Simulation summary

[r²SCAN on HSE06 geometries] α-Al2O3 (R-3c), vanadium (V, which isn't a vacancy) on Al's site, charge -1, spin 3/2, about C3 symmetry, nucleus: O with 3 Al at 1.81 to 1.96 Å and 1 V at 2.08 Å, 2.08 Å from the atom with the most spin, mean of 3 alike (remark: in a test radical the isotropic part was over 25% off the all-electron value): ¹⁷O hyperfine coupling (Axx + Ayy + Azz)/3 = -0.85 MHz, axial component of the ¹⁷O hyperfine tensor, (A∥ − A_iso)/2 = 0.54 MHz
[hybrid DFT (HSE06)] monoclinic HfO2 (P21/c), N on O's site next to Ti on Hf's site, charge +2, spin 1/2, on the O site with 3 Hf at a mean 2.08 Å, about C1 symmetry, nucleus: O with 3 Hf at 2.04 to 2.12 Å, 2.8 Å from the atom with the most spin: ¹⁷O hyperfine coupling (Axx + Ayy + Azz)/3 = -5.46 MHz, axial component of the ¹⁷O hyperfine tensor, (A∥ − A_iso)/2 = -3.00 MHz, oxygen-17 quadrupole coupling constant (QCC) = -0.90 MHz, nuclear quadrupole coupling asymmetry η = 0.48, net unpaired spin inside the atomic Voronoi polyhedron = 0.016 electrons, integrated s spin density inside the atomic PAW sphere = 0.001 electrons
[hybrid DFT (HSE06)] HfZrO4 (Pc), C on O's site next to F on O's site, polar orthorhombic phase, Hf and Zr in alternate (001) planes, charge 0, spin 1/2, on the O site with 1 Hf and 2 Zr at a mean 2.11 Å and the O site with 2 Hf and 2 Zr at a mean 2.19 Å, about C1 symmetry, nucleus: O with 2 Zr at 2.00 to 2.19 Å and 1 Hf at 2.16 Å, 2.81 Å from the atom with the most spin (remark: this charge is never the stable one): ¹⁷O hyperfine coupling (Axx + Ayy + Azz)/3 = -8.14 MHz, axial component of the ¹⁷O hyperfine tensor, (A∥ − A_iso)/2 = -3.01 MHz, oxygen-17 quadrupole coupling constant (QCC) = 1.57 MHz, nuclear quadrupole coupling asymmetry η = 0.51, net unpaired spin inside the atomic Voronoi polyhedron = 0.018 electrons, integrated s spin density inside the atomic PAW sphere = 0.001 electrons
[PBEsol on HSE06 geometries] monoclinic Ga2O3, defect pair of interstitial hydrogen and a substitutional iron impurity at the gallium site, charge 0, spin 2, on the Ga site with 6 O at a mean 2.00 Å, about C1 symmetry, nucleus: O with 2 Ga at 1.80 to 1.89 Å and 1 Fe at 2.06 Å, 2.06 Å from the atom with the most spin: ¹⁷O hyperfine coupling (Axx + Ayy + Azz)/3 = -12.0 MHz, axial component of the ¹⁷O hyperfine tensor, (A∥ − A_iso)/2 = -2.00 MHz, oxygen-17 quadrupole coupling constant (QCC) = -4.06 MHz, net unpaired spin inside the atomic Voronoi polyhedron = 0.076 electrons
[DD-PBE0 on HSE06 geometries] baddeleyite (ZrO2), defect pair of a substitutional silicon impurity at the zirconium site and a substitutional niobium impurity at the zirconium site, charge -1, spin 1, about C1 symmetry, nucleus: O with 1 Si at 1.69 Å, 1 Zr at 2.16 Å and 1 Nb at 2.26 Å, 2.26 Å from the atom with the most spin: ¹⁷O hyperfine coupling (Axx + Ayy + Azz)/3 = 1.67 MHz, axial component of the ¹⁷O hyperfine tensor, (A∥ − A_iso)/2 = -1.81 MHz, oxygen-17 quadrupole coupling constant (QCC) = -3.97 MHz, net unpaired spin inside the atomic Voronoi polyhedron = 0.059 electrons